DFT results

formula & symmetry & system & theory & remark & result \\
\hline
α-quartz GeO2 & P3121, #152 & germanium-site gallium & DFT-r2SCAN & - & nearest-neighbor Ga-O distance (charge state +3) 1.76 angstrom; off-center displacement of Ga (charge state +3) 2.05 angstrom; nearest-neighbor Ga-O distance (charge state 0) 1.79 angstrom; off-center displacement of Ga (charge state 0) 0.26 angstrom \\
the gas-phase ion-pair formation e⁻ + OtBu → tBu⁺ + O⁻ + e⁻ & - & parent molecule: tert-butoxyl radical & ωB97M-V//ωB97X-D3(BJ) & not checked against measurements & thermochemical threshold at 0 K 9.12 eV \\
native-oxide model for ruthenium consisting of a disordered RuO2 layer on Ru(0001) with 3.8 OH per square nanometre & - & tetrakis(dimethylamido)hafnium adsorbed on a full inhibitor layer of acetic acid (bound by AcOH + OH* → C2H3O2* + H2O; 3.8 per nm²), less one molecule per cell,, 1.57 nm² cell, gas at 10 Pa & transition-state theory on rev-vdW-DF2//r²SCAN+rVV10 & not checked against measurements; a better pose may have been missed; its electronic state is in doubt; one patch of a glass that a learned potential made; the reference layer relaxed to a lower form; with estimated vibrations & log₁₀ of the equilibrium fractional surface coverage of the undissociated molecule at 250 °C, reactions excluded -7.6 \\
free pair of neutral calcium atoms & - & lowest electronic state found, spin-unrestricted & scalar-relativistic r²SCAN & - & total spin squared ⟨S²⟩ at an interatomic distance of 1.1 Å 2.01; total spin squared ⟨S²⟩ at an interatomic distance of 1.2 Å 2.02; total spin squared ⟨S²⟩ at an interatomic distance of 1.3 Å 2.02; total spin squared ⟨S²⟩ at an interatomic distance of 1.4 Å 2.02; total spin squared ⟨S²⟩ at an interatomic distance of 1.5 Å 2.02; total spin squared ⟨S²⟩ at an interatomic distance of 1.6 Å 2.01 \\
bare C54-TiSi2(001) & - & reaction Hf(NMe2)4 → Hf(NMe2)3* + NMe2* (Hf(NMe2)4 = tetrakis(dimethylamido)hafnium) at a full inhibitor layer of trimethoxy(propyl)silane (bound by Si(nPr)(OMe)3 → SiC5H13O2* + CH3O*; 1.3 per nm²), 1.57 nm² cell & optB88-vdW//r²SCAN+rVV10 & not checked against measurements; the slab has a lower form & final-state energy with products adsorbed, relative to reactants at infinite separation -0.44 eV \\
AlN & P63mc, #186 & wurtzite structure, in shear on (0001) along [1-100], other stresses relaxed & HSE06 on r²SCAN geometries & the same calculation in r2SCAN missed its lab check & ideal shear strength (estimated at the r2SCAN peak strain) 21.5 GPa \\
reaction NbI2(g) → NbI(g) + I(g) & - & - & B2GP-PLYP-D3(BJ)//ωB97X-D3(BJ) & not checked against measurements; includes a large, rough spin-orbit shift & dissociation energy at 0 K 3.66 eV \\
Si nitride Si-N bond cleavage by OH⁻ (Si(OH)3-NHSi(OH)3 cluster, aqueous phase) & - & 3 further explicit waters, etchant at 1 mol/L, associative path & ωB97M-V/SMD//B3LYP-D4 & this method missed its lab check & G_rel of the product complex (25 °C, reference: infinitely separated reactants) -61.8 kJ mol⁻¹ \\
gaseous TaCl4(OSiH3) & - & name: tetrachloro(siloxo)tantalum & ωB97M-V//ωB97X-D3(BJ) & - & change in cation energy upon geometry optimization from the neutral structure -1.15 eV; anion relaxation energy (E_relaxed − E_neutral geometry) -0.34 eV \\
OH-terminated amorphous SiO2 (4.1 OH nm⁻²) & - & reaction O-H* + MoCl5 → O-MoCl4* + HCl at a full inhibitor layer of acetic acid (bound by AcOH + OH* → C2H3O2* + H2O; 3.4 per nm²), 1.45 nm² cell & r²SCAN+rVV10 & one patch of a glass that a learned potential made; the slab has a lower form & net Bader charge of the reacting O atom at the TS -1.39 e; net Bader charge of the reacting H atom at the TS 0.51 e; net Bader charge of the reacting Mo atom at the TS 2.17 e; net Bader charge of the reacting Cl atom at the TS -0.48 e \\
isolated system of one neutral carbon atom and one neutral selenium atom & - & lowest electronic state found, head-on collision, by centre-of-mass energy & scalar-relativistic ωB97M-V & not checked against measurements & turning-point distance for a collision energy of 1 eV 1.275 angstrom; turning-point distance for a collision energy of 3 eV 1.240 angstrom; turning-point distance for a collision energy of 10 eV 1.151 angstrom; turning-point distance for a collision energy of 30 eV 1.008 angstrom; turning-point distance for a collision energy of 100 eV 0.788 angstrom; turning-point distance for a collision energy of 300 eV 0.567 angstrom \\
initially bare Si0.5Ge0.5(100), with buckled dimers (p(2×2)), after adsorbing 16.3 F per nm² & - & reaction HF(g) → F(surface) + 1/2 H2(g), 1.23 nm² cell & rev-vdW-DF2//r²SCAN+rVV10 & r2SCAN+rVV10 missed its lab check on metals; a rebuilt layer, which a real surface needn't reach; one random arrangement of the alloy & integral reaction energy at this coverage, averaged from zero coverage -1.39 eV \\
a-SiO_x with x = 1.75 (simulation cell: Si40O70) & - & reaction Si-O + H2O → Si-OH + H-O of one molecule with one Si-O bond, at one 1.63 Å bond picked for a low transition state, with the attacked Si bonded to 4 O, and the leaving O to 2 Si at an angle of 137° to the bond, with the molecule beside it, before it reacts & r²SCAN+rVV10 & the glass is a bond-switching model & distance of the departing oxygen atom from the attacked silicon atom 1.63 angstrom; Si(attacked)–O(molecule) distance 5.46 angstrom; distance between the attacking molecule's oxygen and the transferring hydrogen 0.97 angstrom; distance between the leaving O and the transferred H 4.45 angstrom \\
a-Si3N4 with an areal density of 4.3 per nm² for NH2 and 4.3 per nm² for NH & - & reaction N-H* + SiCl4 → N-SiCl3* + HCl, 1.16 nm² cell, gas at 10 Pa & transition-state theory on r²SCAN+rVV10 & this method missed its lab check on sticking probabilities; includes a surface proton's move; its edge-sharing tetrahedra may be unusually reactive; one patch of a glass that a learned potential made; the adsorbed by-product has given its proton to another atom; the slab has a lower form & log10(r_net / s⁻¹) per site at 150 °C, competing reactions neglected 3.5; log10(r_net / s⁻¹) per site at 250 °C, competing reactions neglected 2.9; log10(r_net / s⁻¹) per site at 350 °C, competing reactions neglected 2.5; log10(r_net / s⁻¹) per site at 450 °C, competing reactions neglected 2.2 \\
4H-SiC & - & silicon-site osmium, on the hexagonal site of Si, net spin 0 μB at charge 0 and 1 μB at charge -1 & DD-r²SCAN & such values missed their lab check & vertical emission energy for radiative electron capture at charge state 0 0.27 eV; E_abs for electron photoemission to the conduction band from q = -1 (vertical) 0.82 eV; vertical optical emission energy, defect to valence band, charge -1 before capture 2.68 eV; vertical absorption energy for exciting a valence band electron to the defect at charge 0 3.24 eV \\
hexagonal GaN & - & oxygen–vacancy defect pair (O_{N}–V_{Ga}), charge +1, spin 3/2, about Cs symmetry, nucleus: Ga with 4 N at 1.93 to 1.95 Å, 1.94 Å from the atom with the most spin, mean of 2 alike & PBEsol on HSE06 geometries & a state with opposed spins is lower; the ground state is unsure; the isotropic part lacks core polarization & isotropic hyperfine parameter a(⁶⁹Ga) -29.2 MHz; b(⁶⁹Ga) (axial hf term, A∥ = a + 2b) 0.56 MHz \\